DFT results

Compound & System & Theory & Remark & Result \\
\hline
a-Si3N4 with 4.3 NH2/nm² and 4.3 NH/nm² & reaction N-H* + SiH3Cl → N-SiH3* + HCl, supercell area of 1.16 nm² & HSE06-D3(BJ)//r2SCAN+rVV10 & not checked against measurements; its edge-sharing tetrahedra may be unusually reactive; one patch of a glass that a learned potential made; the adsorbed by-product has given its proton to another atom; the slab has a lower form & reaction energy with the products still adsorbed, referenced to the separated reactants -1.06 eV; product desorption energy 1.15 eV \\
the reaction CH3C(CH2)NH2* → CH3C(CH)NH2* + H* on Rh(111) & - & RPBE//rev-vdW-DF2 & not checked against measurements & reaction energy relative to isolated adsorbed species, without coadsorbate interactions -0.13 eV \\
vitreous MgSiO3 & reaction Mg-O + H2O → Mg-OH + H-O of one molecule with one Mg-O bond, 3 typical bonds, averaged & rev-vdW-DF2 on r2SCAN+rVV10 geometries & the same calculation in r2SCAN+rVV10 missed its lab check on reaction energies; a learned potential made the glass; the search is unsure in glasses with a metal; many such bonds gave no path; at some sites the attacked bond doesn't fully break; at some sites the product is barely a minimum & overall reaction energy from the free gas molecule and guest-free glass to the product (negative if downhill) 0.64 eV \\
bare TiN(100) & reaction [C4H7O]* + MoCl5 → Cl* + [C4H7O]MoCl4* at a full inhibitor layer of butanal (bound by butanal → C4H7O* + ½ H2; 5.6 per nm²), less one molecule per cell,, 1.78 nm² cell & optB88-vdW//r2SCAN+rVV10 & not checked against measurements; in the adsorbed product the ligand only bridges to the surface; other bonds change too & reaction energy with the products still adsorbed, referenced to the separated reactants -3.09 eV \\
H loss from adsorbed MoO(NH) to give MoON* and H* on β-Mo2N(001) with Mo/N termination & - & r2SCAN+rVV10//rev-vdW-DF2 & this method puts whole depositions too far uphill & reaction energy relative to isolated adsorbed species, without coadsorbate interactions 0.62 eV \\
silicon-rich hydrogenated amorphous silicon nitride (SiN:H) with 13% H (modelled as Si52N56H16) & reaction Si-N + HF → Si-F + H-N of one molecule with one Si-N bond, at one 1.75 Å bond picked as typical, with the attacked Si bonded to 1 H and 3 N, and the leaving N to 3 Si at angles of 108° and 125° to the bond & rev-vdW-DF2 on r2SCAN+rVV10 geometries & the same calculation in r2SCAN+rVV10 missed its lab check on reaction energies; the glass is a bond-switching model; the attacked bond doesn't fully break & overall reaction energy from the free gas molecule and guest-free glass to the product (negative if downhill) 0.34 eV \\
NH* dissociation to H* and N* on the Co/Si-terminated CoSi2(110) surface & - & RPBE//rev-vdW-DF2 & not checked against measurements & reaction energy relative to isolated adsorbed species, without coadsorbate interactions 1.04 eV \\
CH3CHOH* → CH2CHOH* + H* on Ir(111) & - & RPBE//rev-vdW-DF2 & not checked against measurements & reaction energy relative to isolated adsorbed species, without coadsorbate interactions 0.01 eV \\
reaction PhEt* → cyclo[C(CHCH3)CHCHCHCHCH]* + H* on Mo(321) & PhEt: ethylbenzene & rev-vdW-DF2 & not checked against measurements & reaction energy relative to isolated adsorbed species, without coadsorbate interactions -0.94 eV \\
surface reaction AlI2(ads) + CuI(ads) → AlI3(ads) + Cu(ads) on Al-terminated θ-CuAl2(001) & - & rev-vdW-DF2 & this method puts whole depositions too far uphill; the surface itself rearranges & reaction energy relative to isolated adsorbed species, without coadsorbate interactions 0.34 eV \\
CH3NH* → CH2NH* + H* on W(110) & - & optB88-vdW//rev-vdW-DF2 & not checked against measurements & reaction energy relative to isolated adsorbed species, without coadsorbate interactions -0.54 eV \\
elementary step CH3NC(CH3)O* + O* → CH3C(O)NCH2* + OH* on Ru(10-15) & - & rev-vdW-DF2 & not checked against measurements & reaction energy relative to isolated adsorbed species, without coadsorbate interactions 0.37 eV \\